Calculated properties

* trigonal Mg10N (space group P-3m1, No. 164): GGA-PBEsol resistivity at 300 K of a square wire 8 nm wide 15.8 μΩ cm
* (01-18) rhombohedral ScYLiNaSeS3 surface (space group R3m, No. 160): r²SCAN surface energy 0.5 J/m²
* Lu6RhN4 (space group I4/mmm): r²SCAN phonon-limited resistivity at 300 K along the best direction in r2SCAN 12.00 μΩ cm, ratio of the highest to the lowest resistivity by direction in r2SCAN 24.61, phonon-limited resistivity at 77 K by Ziman's formula in r2SCAN 2.24 μΩ cm, rise of the phonon-limited resistivity with temperature at 300 K in r2SCAN 0.413 % per K, Drude lifetime of the electrons at 300 K 23.0 fs, plasma energy in r2SCAN 3.47 eV
* BaThV2O6 (space group P21/m), temperature: 300: Boltzmann equation in PET-OMat, on a structure that the potential relaxed and DFT didn't mean lattice thermal conductivity at 300 K by the Boltzmann equation in a learned potential 3.29 W/(m K), lattice thermal conductivity in its best direction at 300 K by the Boltzmann equation in a learned potential 4.10 W/(m K), lattice thermal conductivity in its worst direction at 300 K by the Boltzmann equation in a learned potential 2.42 W/(m K), ratio of the best direction's lattice thermal conductivity to the worst's at 300 K by the Boltzmann equation in a learned potential 1.69, mean lattice thermal conductivity with one isotope of each element at 300 K by the Boltzmann equation in a learned potential 3.29 W/(m K), mean width of the phonons, as a share of their frequency, at 300 K by the Boltzmann equation in a learned potential 2.59 %
* cubic Ga6ZnSiAs8 (space group F-43m, No. 216): r²SCAN net magnetic moment 0.0 μB per atom
* monoclinic Mg5CuO6 (space group C2/m, No. 12): HSE06 (remark: without scattering by spins) lattice thermal conductivity along a at 300 K by the Boltzmann equation in HSE06 13.00 W/(m K), lattice thermal conductivity along b at 300 K by the Boltzmann equation in HSE06 14.53 W/(m K), lattice thermal conductivity along c at 300 K by the Boltzmann equation in HSE06 12.85 W/(m K), mean lattice thermal conductivity with one isotope of each element at 300 K by the Boltzmann equation in HSE06 14.08 W/(m K), lattice thermal conductivity in its best direction at 300 K by the Boltzmann equation in HSE06 14.69 W/(m K)
* (100) monoclinic dithionitronium hexafluoroarsenate surface (space group C2/m, No. 12): r2SCAN+rVV10 surface energy 0.2 J/m²
* tetragonal SnCuLaTe (space group P4/nmm, No. 129): GGA-PBEsol formation energy -0.7 eV per atom
* tetragonal PbCaSrSe3 (space group I4mm, No. 107), temperature: 600, bands: hse06, carriers: electrons, doping: 19: phonons at Γ and the response to a field (r2SCAN+rVV10) static permittivity, as AMSET was given it 32.5, polar phonon's effective energy 20 meV
* (2-1-13) rhombohedral TiGaLaPbO6 surface (space group R3, No. 146): r²SCAN surface energy 1.0 J/m²
* monoclinic Hf4Cr3K2Si3O24 (space group C2, No. 5): r²SCAN density 4.10 g/cm³, energy above competing phases 62 meV/atom, cohesive energy 6.12 eV/atom
* tetragonal W2Sc2Sr2BaKO12 (space group P-4m2, No. 115): r2SCAN+rVV10 plasma frequency along a 2.43 eV, plasma frequency along b 2.43 eV, plasma frequency along c 2.45 eV, highest plasma frequency of any direction 2.45 eV
* Zn2PdPt2O8 (space group C2/m): HSE06 calculated least direct gap 0.96 eV
* Ag5InSn (space group C2/c): r²SCAN density 9.53 g/cm³, energy above competing phases 41 meV/atom, cohesive energy 2.84 eV/atom, states at Fermi level 0.27 per eV per atom
* tetragonal CuSrPF (space group P4/nmm, No. 129): r2SCAN+rVV10, from the optical spectrum plasma energy of the free electrons 3.59 eV
* In2Te3S2 (space group C2/m): r2SCAN+rVV10 formation energy -0.4 eV per atom
* MnRhSn (space group P63/mmc), (10-12) surface: r²SCAN work function 4.4 eV
* orthorhombic SnAu2BaTe4 (space group C2221, No. 20): DD-RSH-CAM with spin-orbit coupling calculated excess of the least direct gap over the band gap by DD-RSH-CAM 0.00 eV
* Nd3N2S (space group P-3m1): r²SCAN volume 19 Å³ per atom
* orthorhombic Pd2Rb4PoSe2S (space group Pmm2, No. 25): HSE06 calculated least direct gap 2.01 eV
* tetragonal AlGaMgSiN4 (space group I-4, No. 82): r2SCAN+rVV10 calculated band gap 3.8 eV
* hexagonal MoWC2 (space group P-6m2, No. 187): r²SCAN calculated band gap 0.0 eV [lab value: band gap 0 eV (hexagonal, a metal, no gap)]
* tetragonal TiHf2Te2 (space group I4/mmm, No. 139): r2SCAN+D4 (remark: the magnetic order is undecided) net magnetic moment 0.0 μB per atom
* tetragonal ZnCdSi2P4 (space group I-4, No. 82): r2SCAN+rVV10 density 3.73 g/cm³, energy above competing phases 13 meV/atom, cohesive energy 3.68 eV/atom